Computed values

When monoclinic KSnH (010) in #11 (9.2-Å-thick slab) is calculated with sX-LDA (remark: doubtful: it includes the strain energy of another functional's geometry), the surface formation energy is 0.48 J/m².
When a V_Mn (q = 0) center in trigonal Cs2NaMnH6 in #164 (60-atom host supercell) is calculated with PBEsol+SOC, the net spin magnetic moment per cell is 13 μB, the largest single-site spin moment (m_max) is 3.000 μB and the largest orbital moment magnitude on any atom is 0.011 μB.
We ran HSE06 on an Al_Cd center (site 5 of 7) in rhombohedral Cd7STe6 in #160 (1/21 substitution) and found that its calculated maximum gap around the Fermi energy is 1.024 eV and its calculated E_gap (HOMO-LUMO) is 0.000 eV.
We ran LDA on Cd substituting for Ag in LaAgOSe in P4/nmm (1 in 8) (remark: doubtful: it includes the strain energy of another functional's geometry) and found that its energy of substitution is 0.78 eV.